{"formula": "ScTe", "sg": "#194", "case": "uniaxial strain ∥ [0001]: +3%", "xc": "PBEsol", "strain energy [meV per atom]": 3.288, "stress along the uniaxial loading direction (positive for tension) [GPa]": 1.537}
{"formula": "Pt₆FeMn", "sg": "#123", "xc": "LDA", "net magnetization [μB/atom]": 1.1}
{"formula": "CSi3", "sg": "P3m1", "case": "-0.5% uniaxial strain along [0001]", "xc": "Tersoff (force field)", "remark": "without LO-TO splitting", "ω_max(Γ) [cm^-1]": 865}
{"formula": "CuLi₂Sb", "sg": "#216", "case": "ε_biax = +2% in the (001) plane, all other strains zero", "xc": "PBEsol", "mean nearest-neighbor separation [Å]": 2.744, "minimum distance from Li to its nearest neighbors [Å]": 2.744, "maximum distance from Li to its first-shell neighbors [Å]": 2.744}
{"formula": "KBiTi2O6", "sg": "Fm-3m", "xc": "r²SCAN", "V/N [Å³/atom]": 12}
{"formula": "Bi₄CdTe₇", "sg": "#164", "xc": "LDA", "calculated bandgap [eV]": 0.2}
{"formula": "ordered TiSi₀.₅Ge₀.₅", "sg": "#47", "case": "-1.5% (001) biaxial strain", "xc": "LDA", "V/N [Å³/atom]": 14}
{"formula": "ordered Ta₀.₂₅Nb₀.₇₅P", "sg": "#9", "case": "Cc ordering, 38% unlike pairs", "xc": "PET-OMat-S (machine-learned potential)", "V/N [Å³/atom]": 16}